## Mn diffusion along the coincidence interface of Cu(111) with Mo(110), 10:8 surface cells in registry, relative rotation 5.3°, molybdenum strained by 0.3% and -1.7%
RPBE results
remark: the same calculation in r2SCAN missed its lab check; an idealized interface
Em of the substitutional Mn–Cu vacancy pair along [-101]: 0.69 eV
Em of the substitutional Mn–Cu vacancy pair along [1-21]: 0.69 eV